Computed values

compound; symmetry; functional; computed bandgap [eV]
Hf2Pd9Al; P4/mmm; DFT-r2SCAN; 0.00